According to DFT-r2SCAN, copper at the palladium position (CuPd) in orthorhombic Mg2PdO4 (magnesium palladium oxide) (space group #65) (1 in 4) has a substitution energy of 0.65 eV.

At the GAM level, thallium at the indium position (TlIn) in cubic HInO2 (space group #198) (1 in 8) shows a substitution energy of 2.26 eV.

At the DFT-HSE06 level, selenium at the tellurium position (SeTe) in orthorhombic FrTe (francium telluride) (space group #55) (1 in 16) shows a substitution energy of -0.07 eV.

At the DFT (LDA) level, platinum at the rhodium position (PtRh) (site 2 of 3) in orthorhombic La2Rh4AgAs3 (lanthanum rhodium silver arsenide) (space group #21) (1 in 12) (remark: doubtful: it includes the strain energy of another functional's geometry) shows a substitution energy of 0.37 eV.

At the DFT-PBEsol level, arsenic at the silicon position (AsSi) in cubic Co2AlSi (cobalt aluminum silicide) (space group #225) (1 in 8) shows a substitution energy of 1.75 eV.

At the DFT-PBEsol level, iron at the vanadium position (Fe_V) in a sheet of VPdTe4 (vanadium palladium telluride) (1 in 6) shows a substitution energy of 0.86 eV.

At the DFT-PBEsol level, cadmium at the bismuth position (CdBi) (site 2 of 2) in rhombohedral CaBi2ZrO6 (calcium bismuth zirconium oxide) (space group #146) (1 in 8) shows a substitution energy of 1.65 eV.

According to DFT-r2SCAN, manganese at the copper position (MnCu) in trigonal CsCu3O2 (cesium copper oxide) (space group #164) (1 in 18) has a substitution energy of -0.30 eV.